With DFT (r2SCAN), we obtain for the (115) face of PrPd₂Ag₇ (P4/mmm) a work function of 4.05 eV.